formula	space group	system	theory	remark	result
orthorhombic NbAu₃	Pmmn	-	r2SCAN-L	-	density of states within about 0.2 eV of the Fermi level 0.368 states/eV per atom
ZrTaSnSe6	P3m1	-	SOGGA	-	density of states within about 0.2 eV of the Fermi level 0.303 states/eV per atom
Y2Fe4Si3Ge	Amm2	+2.4% biaxial strain in the (001) plane	LDA	-	density of states within about 0.2 eV of the Fermi level 0.739 states/eV per atom
tetragonal SrPdAlSi₂	I4̄m2	-	LDA	-	density of states within about 0.2 eV of the Fermi level 0.232 states/eV per atom
orthorhombic Sn₂Si₂CGe₃	Amm2	-4.5% uniaxial strain along [001], other dimensions held	v2-sregTM	doubtful: the k-mesh, or the interpolation on it, may be too coarse	density of states within about 0.2 eV of the Fermi level 0.141 states/eV per atom
In4PBiSb2	R3m	-	rSCAN	-	density of states within about 0.2 eV of the Fermi level 0.059 states/eV per atom
cubic ScLaAgCu	F4̄3m	-	r²SCAN	-	density of states within about 0.2 eV of the Fermi level 0.774 states/eV per atom; Drude plasma energy (mean over directions) 4.390 eV; resistivity times mean free path, ρλ (mean over directions) 12.36 10⁻¹⁶ Ω m²
orthorhombic Nb₄Mo₃Pt	Pmmm	+4.5% biaxial strain in the (001) plane	LDA	-	density of states within about 0.2 eV of the Fermi level 0.716 states/eV per atom; energy relative to the unstrained cell 64.01 meV/atom; mean in-plane stress, positive in tension 13.11 GPa
CoLi7	I4/mmm	-	PBEsol+SOC	-	density of states within about 0.2 eV of the Fermi level 0.631 states/eV per atom; largest spin moment on one atom 1.550 μB; largest orbital moment on one atom, in size 0.188 μB
TiNbZn2	P4/mmm	-1% uniaxial strain along [100]	HSE12	-	density of states within about 0.2 eV of the Fermi level 0.421 states/eV per atom; mean Fermi velocity 5.731 10⁵ m/s; energy relative to the unstrained cell 0.748 meV/atom; uniaxial stress, positive in tension -1.351 GPa
tetragonal BaZnGaSn₂	I4̄m2	-	PBEsol	-	density of states within about 0.2 eV of the Fermi level 0.239 states/eV per atom; shear modulus (Hill average) 23.23 GPa; Young's modulus (Hill average) 59.94 GPa; elastic constant C11 72.82 GPa; elastic constant C12 40.17 GPa; elastic constant C13 31.43 GPa
Y3CuZn3Si2	P-62m	-	vdW-DF-cx	-	density of states within about 0.2 eV of the Fermi level 0.291 states/eV per atom
rhombohedral BiGeTe₂	R3̄m	-	optB86b-vdW	-	density of states within about 0.2 eV of the Fermi level 0.533 states/eV per atom; mean Fermi velocity 9.232 10⁵ m/s
Pt2Cu3	R-3m	+2.4% biaxial strain in the (0001) plane, other dimensions held	r²SCAN	-	density of states within about 0.2 eV of the Fermi level 0.386 states/eV per atom; energy relative to the unstrained cell 21.26 meV/atom; mean in-plane stress, positive in tension 9.915 GPa
Mg2Si	P-62m	-	TPSS	-	density of states within about 0.2 eV of the Fermi level 0.228 states/eV per atom
RhCu5	P4/mmm	on the lattice of AuCu5	PBEsol+SOC	-	density of states within about 0.2 eV of the Fermi level 0.696 states/eV per atom
rhombohedral Ba₂CoGa	R3m	+1% uniaxial strain along [11-20]	r2SCAN+rVV10	-	density of states within about 0.2 eV of the Fermi level 1.182 states/eV per atom; energy relative to the unstrained cell 0.079 meV/atom; uniaxial stress, positive in tension 0.099 GPa
Heusler Ni₂ZnGe	-	-	HSE06	-	density of states within about 0.2 eV of the Fermi level 0.320 states/eV per atom; mean Fermi velocity 9.551 10⁵ m/s
orthorhombic Ge₂SiC	Pmm2	+1.5% biaxial strain in the (001) plane	r2SCAN+D3(BJ)-ATM	-	density of states within about 0.2 eV of the Fermi level 0.196 states/eV per atom; mean Fermi velocity 9.342 10⁵ m/s
rhombohedral Y₂Zr₃Zn₂	R3m	-	HSE06	doubtful: the average over energy may be far from the value at the Fermi level itself, and can even change the other way	density of states within about 0.2 eV of the Fermi level 0.336 states/eV per atom
trigonal Ga₂AlN₂P	P3m1	-	PBEsol	-	density of states within about 0.2 eV of the Fermi level 0.098 states/eV per atom; Drude plasma energy (mean over directions) 2.245 eV; Drude plasma energy (in the basal plane) 2.446 eV; resistivity times mean free path, ρλ (mean over directions) 50.35 10⁻¹⁶ Ω m²; resistivity times mean free path, ρλ (in the basal plane) 43.48 10⁻¹⁶ Ω m²; resistivity times mean free path, ρλ (along c) 73.63 10⁻¹⁶ Ω m²
tetragonal Y₂SiSe	I4₁/amd	-	HSE06	-	density of states within about 0.2 eV of the Fermi level 0.099 states/eV per atom
rhombohedral Sc₃Pb₂	R3̄m	-	HSE06	-	density of states within about 0.2 eV of the Fermi level 0.894 states/eV per atom
cubic TiFeNiAl	F4̄3m	+3% biaxial strain in the (001) plane	mBEEF	-	density of states within about 0.2 eV of the Fermi level 0.371 states/eV per atom; mean Fermi velocity 3.414 10⁵ m/s; spin polarisation near the Fermi level 84.73 %; largest spin moment on one atom 1.189 μB; energy relative to the unstrained cell 16.92 meV/atom; mean in-plane stress, positive in tension 7.746 GPa
tetragonal FePt₂Ni	P4/mmm	+0.5% biaxial strain in the (001) plane	r²SCAN	-	density of states within about 0.2 eV of the Fermi level 0.578 states/eV per atom; mean Fermi velocity 4.352 10⁵ m/s; spin polarisation near the Fermi level -54.03 %; largest spin moment on one atom 3.501 μB; energy relative to the unstrained cell 0.590 meV/atom; mean in-plane stress, positive in tension 1.462 GPa
tetragonal Ti₂IrSi₂	P4/mbm	-	TPSS	-	density of states within about 0.2 eV of the Fermi level 0.512 states/eV per atom
orthorhombic SrSnZnSb₂	Cmc2₁	on the lattice of BaSnZnSb2	r²SCAN	-	density of states within about 0.2 eV of the Fermi level 0.077 states/eV per atom
rhombohedral Zr₂NbMoC₃	R3m	on the lattice of Ta2NbMoC3	HSE06	-	density of states within about 0.2 eV of the Fermi level 0.327 states/eV per atom
hexagonal HfGe	P6₃/mmc	started as wurtzite	r2SCAN-L	-	density of states within about 0.2 eV of the Fermi level 0.168 states/eV per atom; energy relative to the Fm-3m structure 336.9 meV/atom
trigonal TaPt₂SSe₅	P3m1	at 2 GPa	LDA	-	density of states within about 0.2 eV of the Fermi level 0.323 states/eV per atom
monoclinic ordered Hf₀.₅Ti₀.₅Se₂	P2/m	at 4 GPa	rVV10	-	density of states within about 0.2 eV of the Fermi level 0.246 states/eV per atom
orthorhombic Pd₅Hf	Cmmm	on the lattice of Pd5Zn	PBEsol	-	density of states within about 0.2 eV of the Fermi level 0.457 states/eV per atom